DFT results

Calculations on gaseous Ir(CO)(PMe3) (name: carbonyl(trimethylphosphine)iridium) with ωB97X-D3(BJ) yield a center–ligand internuclear distance R(Ir–C) of 1.876 angstrom, a d(Ir–P) of 2.326 angstrom and a C–Ir–P angle of 178 degrees.
Calculations on the etch step *NiCl + *Cl → NiCl2(g) (the Ni is an adatom, and takes Cl from the terrace) on NiAl(110) with 1.1 Cl per nm² on its terrace (0.92 nm² cell) with RPBE//r2SCAN+rVV10 (remark: not checked against measurements; the open-shell product is less sure; the saddle may be that of another motion) yield a highest overall barrier between any state and a later state, with the desorption step counted of 1.81 eV.
With ωB97M-V//ωB97X-D3(BJ), we obtain for GeCl<sub>3</sub>(OAc)⁻(g) → GeCl<sub>2</sub>(OAc)⁻(g) + Cl(g) (remark: not checked against measurements) a dissociation energy (T = 0 K) of 1.85 eV.
Calculations on LiPt<sub>7</sub> (space group Fm-3m) (r2SCAN-relaxed structure) with r2SCAN + SOC + Boltzmann transport with a constant mean free path (remark: not checked against measurements) yield a transverse orbital magnetoresistance ratio averaged over three axes for field times mean free path of 100 T nm of 2.4 %, a transverse orbital magnetoresistance ratio averaged over three axes for field times mean free path of 1000 T nm of 53 %, a longitudinal orbital magnetoresistance Δρ/ρ at Bℓ = 100 T nm, averaged over three axes of 1.5 % and a longitudinal orbital magnetoresistance Δρ/ρ at Bℓ = 1000 T nm, averaged over three axes of 38 %.
With transition-state theory on r2SCAN+rVV10, we obtain for the reaction [C2H5O]* + MoCl5 → Cl* + [C2H5O]MoCl4 at a full inhibitor layer of ethanol (bound by EtOH + OH* → C2H5O* + H2O; 5.6 per nm²) on model native oxide of Cu: Cu<sub>2</sub>O(100), bridging OH coverage 5.6 per nm² (at a gas pressure of 10 Pa, in a 1.43 nm² simulation cell) (remark: not checked against measurements; from a constrained structure, not a true saddle; with estimated vibrations) a log10 of the reaction probability at 400 °C of -0.3.
With r2SCAN+rVV10//rev-vdW-DF2, we obtain for MoO<sub>2</sub>* dissociation to MoO* + O* over Si-precovered, Si-terminated tetragonal MoSi<sub>2</sub>(112) (16.9 adatoms/nm²) (simulation cell of 1.24 nm² in the surface plane) (remark: the same calculation in rev-vdW-DF2 missed its lab check on clean surfaces' barriers; the layer has a lower arrangement that the search missed; the barrier may be far too high, as the path may not begin at the reactant's lowest pose; the surface itself rearranges; counts from the reactant's rearranged layer; the clean surface was searched harder than the layer; no saddle was found on the path) a ΔE<sub>max</sub> of the proposed path (covered − clean surface, gas-phase reference) of -0.24 eV.
Calculations on W segregated at the fcc Ir Σ5 (210)[001] symmetric tilt GB (Ir-site substitution, solute areal density 6.05 nm⁻²) with r2SCAN + Landauer transport (remark: this method missed its lab check on pure metals' clean boundaries; may not be converged) yield a solute-induced increase in specific grain boundary resistance of 0.585 fΩ m², a RA of 1.04 fΩ m², a mean electron reflection probability of 68.1 % and an areal Landauer conductance of 0.6547 ×10¹⁵ S/m².
Calculations on the reaction Ru(tmm)(CO)3 → C7H5O3Ru* + H* (by C-H scission; Ru(tmm)(CO)3 = tricarbonyl(trimethylenemethane)ruthenium) at a full inhibitor layer of ethanol (bound by EtOH → C2H5O* + ½ H2; 5.4 per nm²), less one molecule per cell, on clean cobalt (0001) surface (lateral cell area: 1.47 nm²) with r2SCAN+rVV10 (remark: the inhibitors move aside, over an unknown barrier; the reference layer relaxed to a lower form) yield a Bader charge of the reacting C atom at the transition state of -0.44 e and a Bader charge of the reacting H atom at the transition state of -0.10 e.
With r2SCAN+rVV10, we obtain for Ca/Hf co-substituted wurtzite AlN with cation-site fractions of 8.33% Ca and 8.33% Hf ((0001) film, equibiaxial strain -2%, one SQS realization, cell contents Al<sub>40</sub>Ca<sub>4</sub>Hf<sub>4</sub>N<sub>48</sub>) an ECN of Al of 3.9, a mean bond length around Al of 1.884 angstrom, an ECN of Ca of 4.0, a mean bond length around Ca of 2.229 angstrom, an ECN of Hf of 4.1 and a mean bond length around Hf of 2.036 angstrom.
With r2SCAN+rVV10, we obtain for P42/nmc-phase ZrO<sub>2</sub> whose cation sites are 6.25% In and whose O sites are 1.56% vacant, the vacancies compensating the dopant (epitaxially strained to the (001) plane of the polar phase at 0% biaxial strain, in its own lowest-energy orientation, single Zr<sub>30</sub>In<sub>2</sub>O<sub>63</sub> SQS) an average Born effective charge of In of 3.63 e, an average Born effective charge of Zr of 5.39 e and an average Born effective charge of O of -2.68 e.
Calculations on the fcc Rh(001) / fcc Ir(001) interface (bottom layer first, strain at most 0.6%, close-packed rows parallel) with DFT (PBEsol) (remark: the same calculation in r2SCAN missed its lab check; an idealized interface) yield a W<sub>ad</sub> (Ir on Rh) of 6.26 J m⁻².
Calculations on the gas-phase reaction CF3CHCHC(CF3)O → CF3CHCHCO + CF3 with r2SCAN-D4//PBE0-D3(BJ) (remark: not checked against measurements) yield a Δ<sub>r</sub>H(298 K) of 284.8 kJ mol⁻¹.
Calculations on on-surface decomposition Al(N(CH<sub>3</sub>)<sub>3</sub>)* → Al* + N(CH<sub>3</sub>)<sub>3</sub>* over Al/Co-terminated CoAl(110) with RPBE//rev-vdW-DF2 yield an energy barrier for the surface reaction from the adsorbed initial state of 1.03 eV.
Calculations on the reaction Ti(NH3)I3* → Ti(NH3)I2* + I* on N/Ti-terminated TiN(100) with RPBE//rev-vdW-DF2 yield an energy barrier for the surface reaction from the adsorbed initial state of 0.41 eV.
With HSE06 hybrid DFT, we obtain for a Si atom (bonded to 3 O at 1.55 to 1.56 Å; 2.0 Å from the defect's centre; 3.7 Å into the amorphous SiO2 from the interface) at an O vacancy (charge +2; 4.0 Å into the amorphous SiO2 from the interface) in a stack of SiO2 on 4H-SiC(11-20) (remark: one small model of the interface) a Si IAO charge (ground state) of 1.92 e.
Calculations on the gas-phase reaction [Bi(OEt)3]2 → 2 Bi(OEt)3 with a collision-limit estimate on ωB97M(2)//PBE0-D3(BJ) (remark: not checked against measurements) yield an upper bound on log10(k∞/s⁻¹) at 200 °C of 11.0 and an upper bound on log10(k∞/s⁻¹) at 300 °C of 12.7.